{"formula": "palladosilicide (dipalladium silicide)", "xc": "DFT (PBEsol)", "mean density of states in a window of roughly ±0.2 eV centred on E_F [states/eV per atom]": 0.197}
{"formula": "Ni6SbTe2", "sg": "I4mm", "xc": "r2SCAN meta-GGA", "mean density of states in a window of roughly ±0.2 eV centred on E_F [states/eV per atom]": 0.643}
{"formula": "S₂SnTe₂Zr", "case": "ultrathin sheet", "xc": "WC", "mean density of states in a window of roughly ±0.2 eV centred on E_F [states/eV per atom]": 0.268}
{"formula": "AlBNSb", "sg": "Pmc2₁", "xc": "DFT (PBEsol)", "mean density of states in a window of roughly ±0.2 eV centred on E_F [states/eV per atom]": 0.118}
{"formula": "CuRu3", "sg": "R-3m", "case": "on the lattice of CuAl3", "xc": "rSCAN", "mean density of states in a window of roughly ±0.2 eV centred on E_F [states/eV per atom]": 1.056}
{"formula": "Al₆CoRh", "sg": "P6̄m2", "xc": "RPBE", "mean density of states in a window of roughly ±0.2 eV centred on E_F [states/eV per atom]": 0.213}
{"formula": "Co3Cu5", "sg": "P2/m", "xc": "revTPSS", "mean density of states in a window of roughly ±0.2 eV centred on E_F [states/eV per atom]": 0.667, "near-E_F spin polarization [%]": -52.79, "maximum atom-resolved spin moment [μB]": 1.782}
{"formula": "O₄RuV", "sg": "Cmmm", "xc": "DFT (PBEsol)", "mean density of states in a window of roughly ±0.2 eV centred on E_F [states/eV per atom]": 0.586}
{"formula": "Ce₂O₂Sb", "sg": "I4/mmm", "xc": "DFT (PBE)", "mean density of states in a window of roughly ±0.2 eV centred on E_F [states/eV per atom]": 1.980, "near-E_F spin polarization [%]": 93.49, "maximum atom-resolved spin moment [μB]": 0.462}
{"formula": "Sr2ZnBi2", "sg": "Ibam", "xc": "DFT (PBE)", "mean density of states in a window of roughly ±0.2 eV centred on E_F [states/eV per atom]": 0.077}
{"formula": "Ni₃Pd₂Pt₃", "sg": "Pmmm", "case": "at the lattice parameters of Fe₂Pt₃Ni₃", "xc": "DFT (PBEsol)", "mean density of states in a window of roughly ±0.2 eV centred on E_F [states/eV per atom]": 1.577, "near-E_F spin polarization [%]": -40.46, "maximum atom-resolved spin moment [μB]": 0.734}
{"formula": "elemental tin (Sn)", "sg": "Pm3̄m", "xc": "DFT (PBEsol)", "mean density of states in a window of roughly ±0.2 eV centred on E_F [states/eV per atom]": 0.566, "⟨v_F⟩ [10⁵ m/s]": 13.42, "G_Hill [GPa]": 13.57, "Young's modulus E in the Hill approximation [GPa]": 37.62, "second-order elastic constant C11 [GPa]": 128.7, "second-order elastic constant C12 [GPa]": 18.17, "experimental value": "Sn (I41/amd): shear modulus = 20.8 GPa (polycrystal, rolled), Young's modulus = 55 GPa (polycrystal, rolled)"}
{"formula": "Mo₃N₄Nb", "sg": "P3̄m1", "xc": "DFT (PBEsol)", "mean density of states in a window of roughly ±0.2 eV centred on E_F [states/eV per atom]": 0.457}
{"formula": "AlV", "sg": "P-6m2", "xc": "DFT (PBEsol)", "mean density of states in a window of roughly ±0.2 eV centred on E_F [states/eV per atom]": 0.701, "⟨v_F⟩ [10⁵ m/s]": 3.636}
{"formula": "NiAs-type PtSb", "case": "(112̄0)-plane biaxial strain: +2%", "xc": "WC", "mean density of states in a window of roughly ±0.2 eV centred on E_F [states/eV per atom]": 0.511}
{"formula": "BiNbO₆Sr₂", "sg": "P4/mmm", "case": "at 20 GPa", "xc": "r2SCAN meta-GGA", "mean density of states in a window of roughly ±0.2 eV centred on E_F [states/eV per atom]": 0.138}
{"formula": "BiFeTe₂Zr₂", "sg": "P4̄m2", "case": "+3% biaxial strain in (001), no Poisson relaxation", "xc": "DFT (PBEsol)", "mean density of states in a window of roughly ±0.2 eV centred on E_F [states/eV per atom]": 0.830, "near-E_F spin polarization [%]": -21.95, "maximum atom-resolved spin moment [μB]": 2.572, "mean in-plane normal stress in the tension-positive convention [GPa]": 5.472}
{"formula": "AgAu₃Pd₂", "sg": "C2/m", "case": "(001)-plane biaxial strain: -0.5%", "xc": "DFT (PBEsol)", "mean density of states in a window of roughly ±0.2 eV centred on E_F [states/eV per atom]": 0.340, "total energy per atom referenced to zero strain [meV/atom]": 0.584, "mean in-plane normal stress in the tension-positive convention [GPa]": -1.344}
{"formula": "AlB2-type yttrium diboride", "xc": "r2SCAN meta-GGA", "mean density of states in a window of roughly ±0.2 eV centred on E_F [states/eV per atom]": 0.285, "⟨v_F⟩ [10⁵ m/s]": 6.529}
{"formula": "Sn3Ge5", "sg": "P3m1", "case": "+2.25% uniaxial strain along [11-20], other dimensions held", "xc": "PW91", "mean density of states in a window of roughly ±0.2 eV centred on E_F [states/eV per atom]": 0.114}
{"formula": "Se₄SnZr", "sg": "P2/m", "case": "+3% biaxial strain in (100), no Poisson relaxation", "xc": "DFT-LDA", "remark": "doubtful: the k-mesh, or the interpolation on it, may be too coarse", "mean density of states in a window of roughly ±0.2 eV centred on E_F [states/eV per atom]": 0.267}
{"formula": "Ni₂OS", "sg": "P4/mmm", "xc": "r2SCAN meta-GGA", "remark": "doubtful", "mean density of states in a window of roughly ±0.2 eV centred on E_F [states/eV per atom]": 0.746, "⟨v_F⟩ [10⁵ m/s]": 4.960}
{"formula": "CoFe₂Ru", "sg": "P4/mmm", "xc": "DFT (PBEsol)", "mean density of states in a window of roughly ±0.2 eV centred on E_F [states/eV per atom]": 1.343, "⟨v_F⟩ [10⁵ m/s]": 2.415, "near-E_F spin polarization [%]": -11.41, "maximum atom-resolved spin moment [μB]": 2.572}
{"formula": "Ca₂MnO₆Ti", "sg": "P4/mmm", "xc": "DFT (PBEsol)", "remark": "not the ground state; doubtful", "mean density of states in a window of roughly ±0.2 eV centred on E_F [states/eV per atom]": 0.067, "near-E_F spin polarization [%]": 97.69}